{"formula": "HfMn3P2", "sg": "#107", "xc": "AM05", "atomic volume [Å³ per atom]": 12.9}
{"formula": "LaNi4Cu", "sg": "#216", "xc": "SevenNet-0 (machine-learned potential)", "atomic volume [Å³ per atom]": 14.2}
{"formula": "Pd3PtAg2S6", "sg": "#164", "case": "at 8 GPa", "xc": "hybrid DFT (HSE06)", "atomic volume [Å³ per atom]": 17.0}
{"formula": "Ta2Mo", "sg": "#164", "xc": "DFT-PBEsol", "elastic tensor component C33 [GPa]": 301.0, "elastic tensor component C44 [GPa]": 63.51, "free-carrier plasma energy averaged over all directions [eV]": 6.997, "in-plane Drude plasma frequency [eV]": 7.104, "ωp ∥ c [eV]": 6.777, "orientation-averaged ρλ product [10⁻¹⁶ Ω m²]": 6.179}
{"formula": "δ′-NbN", "sg": "#194", "xc": "DFT-PBEsol", "remark": "without LO-TO splitting", "top zone-centre optical mode [cm⁻¹]": 661}
{"formula": "CsK2I3", "sg": "#164", "xc": "vdW-DF2", "electron effective mass [m0]": 0.33}
{"formula": "In2BaCl2Br2", "sg": "#12", "xc": "r²SCAN+rVV10", "atomic volume [Å³ per atom]": 35.9}
{"formula": "AgSn2", "sg": "#225", "xc": "RPA@r²SCAN", "ΔHf [eV/atom]": 0.12}
{"formula": "CsLiCdSe2", "sg": "#119", "xc": "TM", "ΔHf [eV/atom]": -1.09}
{"formula": "ZnTe", "sg": "F-43m", "case": "+1.5% shear strain between [110] and [001]", "xc": "WC", "computed Eg^dir [eV]": 1.112, "experiment": "unstrained ZnTe (zincblende, F-43m): band gap 2.3 eV"}
{"formula": "TaVO5", "sg": "#2", "xc": "HSE12s", "computed Eg^dir [eV]": 3.470}
{"formula": "Hg2MgZn3S6", "sg": "#8", "xc": "B3LYP", "computed Eg^dir [eV]": 2.156}
{"formula": "YLu5Al2O2", "sg": "#139", "xc": "MACE-MPA-0 (machine-learned potential)", "ΔHf [eV/atom]": -1.41}
{"formula": "Zr3Rh2AuAl3", "sg": "#189", "xc": "PET-MAD-S 1.6 (machine-learned potential)", "B0 [GPa]": 144}
{"formula": "Cu3ScS4", "sg": "#65", "xc": "DFT (r2SCAN)", "computed electronic band gap [eV]": 0.00}
{"formula": "Ni2PdS4", "sg": "#65", "xc": "hybrid DFT (HSE06)", "wavenumber of the lowest-lying optical phonon at the Brillouin zone centre (negative if imaginary) [cm⁻¹]": -240.6}
{"formula": "cubic perovskite SrSiO3", "case": "at 15 GPa", "xc": "hybrid DFT (HSE06)", "computed Eg^dir [eV]": 6.385}
{"formula": "Na2CdSTe", "sg": "#156", "xc": "DFT (r2SCAN)", "remark": "without LO-TO splitting", "top zone-centre optical mode [cm⁻¹]": 253}
{"formula": "HfTeH2", "sg": "#160", "xc": "DFT-PBEsol", "remark": "doubtful: the gap is so narrow that the bands may be inverted", "electron effective mass [m0]": 0.26}
{"formula": "Sc2Se", "sg": "I4/mmm", "xc": "DFT (r2SCAN)", "calculated density [g/cc]": 4.821, "mean distance to the closest neighbouring atom [Å]": 2.775, "a [Å]": 3.890, "c-axis length [Å]": 15.38, "⟨d⟩ from the Se site to its 9 NNs [Å]": 2.844}
{"formula": "LaIr2Ga2", "sg": "#139", "xc": "DFT-PBEsol", "ΔHf [eV/atom]": -0.70}
{"formula": "Hf3TeSe8", "sg": "#166", "xc": "rVV10", "wavenumber of the lowest-lying optical phonon at the Brillouin zone centre (negative if imaginary) [cm⁻¹]": 22.61}
{"formula": "Ti6BSb2", "sg": "#189", "xc": "DFT (r2SCAN)", "remark": "doubtful", "phonon-limited in-plane resistivity ρab at 300 K [μΩ cm]": 176.1, "c-axis resistivity due to electron-phonon scattering at 300 K [μΩ cm]": 31.90, "EPC constant λ": 0.198, "300 K electron mean free path [nm]": 6.706}
{"formula": "Ru2IrAg", "sg": "#47", "xc": "MACE-MPA-0 (machine-learned potential)", "remark": "without LO-TO splitting", "top zone-centre optical mode [cm⁻¹]": 167}